When the band of the O-H stretch of hydrogen-bonded OH bonded to Si (the higher in wavenumber of 2 such; one mode per cell) at the reacting site after the step O-H* + SiH3(NiPr2) → O-SiH3* + HNiPr2 on amorphous SiO2 slab bearing 4.1 OH per square nanometer of surface (1.5 nm² cell) is calculated with r2SCAN+rVV10 (remark: not checked against measurements; one small patch, and a learned potential made the glass; the product may have lower forms), the out-of-plane IR intensity per cell is 13 km/mol.
We ran DFT (PBEsol) on the band of the wag of NH2 bonded to Si (mixed with the Si-N stretch of NH2 bonded to Si; 2 modes per cell) at the reacting site after the step N-H* + HfCl4 → N-HfCl3* + HCl on Si(100)-2×1 saturated with one NH2 and one H per dimer (NH2 groups aligned on one side of the row) (1.2 nm² cell) (remark: not checked against measurements; the product may have lower forms; rough, from few k-points) and found that its sum of the two in-plane components of the infrared intensity per cell is 160 km/mol.